First-principles data

Cu3 Sc2 Si1 [P63/mmc, #194] was studied in r²SCAN, where its r2SCAN resistivity of a square wire of width 8 nm at 300 K, including any spin-orbit correction equals 45.9 μΩ cm, its electron Drude lifetime τD at T = 300 K from r2SCAN, with spin–orbit correction if any equals 15.4 fs, its phonon-limited electrical resistivity at 77 K from the Ziman formula equals 4.38 μΩ cm, its r2SCAN plasma energy including any spin-orbit correction equals 2.99 eV, its temperature coefficient of the phonon-limited resistivity at 300 K (r2SCAN, with any spin-orbit correction) equals 0.376 % per K and its ratio of worst-direction to best-direction resistivity in r2SCAN, after any SOC correction equals 1.25.

Within r²SCAN, FeSi-type PdGa is found to have a r2SCAN resistivity of a square wire of width 8 nm at 300 K, including any spin-orbit correction of 34.1 μΩ cm, a Drude scattering time τ at 300 K of 15.3 fs, a ρph(77 K) from Ziman's formula (r2SCAN, with any SOC correction) of 2.58 μΩ cm, a plasma energy ħω_p (r2SCAN) of 4.69 eV, a temperature coefficient of the phonon-limited resistivity at 300 K (r2SCAN, with any spin-orbit correction) of 0.354 % per K and a ratio of worst-direction to best-direction resistivity in r2SCAN, after any SOC correction of 1.00.

Within r²SCAN, Cu3AsSe4 [I-42m] is found to have a r2SCAN resistivity of a square wire of width 8 nm at 300 K, including any spin-orbit correction of 126.0 μΩ cm, an electron Drude lifetime τD at T = 300 K from r2SCAN, with spin–orbit correction if any of 20.0 fs, a ρph(77 K) from Ziman's formula (r2SCAN, with any SOC correction) of 13.03 μΩ cm, a plasma energy ħω_p (r2SCAN) of 1.87 eV, a temperature coefficient of the phonon-limited resistivity at 300 K (r2SCAN, with any spin-orbit correction) of 0.352 % per K and a ratio of worst-direction to best-direction resistivity in r2SCAN, after any SOC correction of 1.23.

Within r²SCAN, Ti5Si2C3 MAX phase is found to have a r2SCAN resistivity of a square wire of width 8 nm at 300 K, including any spin-orbit correction of 27.3 μΩ cm, an electron Drude lifetime τD at T = 300 K from r2SCAN, with spin–orbit correction if any of 16.3 fs, a ρph(77 K) from Ziman's formula (r2SCAN, with any SOC correction) of 2.08 μΩ cm, a r2SCAN plasma energy including any spin-orbit correction of 4.04 eV, a temperature coefficient of the phonon-limited resistivity at 300 K (r2SCAN, with any spin-orbit correction) of 0.412 % per K and an electrical resistivity anisotropy ratio (max/min) of 3.20.

Ti2AlC MAX phase [P63/mmc, #194] was studied in r²SCAN, where its r2SCAN resistivity of a square wire of width 8 nm at 300 K, including any spin-orbit correction equals 16.8 μΩ cm, its electron Drude lifetime τD at T = 300 K from r2SCAN, with spin–orbit correction if any equals 28.1 fs, its ρph(77 K) from Ziman's formula (r2SCAN, with any SOC correction) equals 0.66 μΩ cm, its r2SCAN plasma energy including any spin-orbit correction equals 3.95 eV, its temperature coefficient of the phonon-limited resistivity at 300 K (r2SCAN, with any spin-orbit correction) equals 0.449 % per K and its electrical resistivity anisotropy ratio (max/min) equals 3.95.

Ti3Ni4P4 [Immm] (spin-orbit: if heavy) was studied in r²SCAN, where its r2SCAN resistivity of a square wire of width 8 nm at 300 K, including any spin-orbit correction equals 58.0 μΩ cm.